Task: estimate the TASK result for an O vacancy near the interface of orthorhombic HfO2(100) on amorphous SiO2 (0.3 Å into the orthorhombic HfO2 from interface 2, at a site bonded to 2 Hf + 1 Si) (remark: one site in one model; the same calculation in HSE06 missed its lab check).
Answer: position of the 0/-1 level above the valence-band top of orthorhombic HfO<sub>2</sub> 4.77 eV and position of the -1/-2 level above the valence-band top of orthorhombic HfO<sub>2</sub> 4.93 eV

Q: What does TASK give for an O vacancy near the interface of orthorhombic HfO<sub>2</sub>(100) on amorphous Al<sub>2</sub>O<sub>3</sub> (at a depth of 2.8 Å inside the orthorhombic HfO<sub>2</sub>, measured from interface 2, with 4 Hf nearest neighbours) (remark: one site in one model; a metastable level in HSE06; a nearby site is lower; a lower state of another sort isn't counted; the same calculation in HSE06 missed its lab check)?
A: The position of the +2/+1 level above the valence-band top of orthorhombic HfO<sub>2</sub> is 3.38 eV.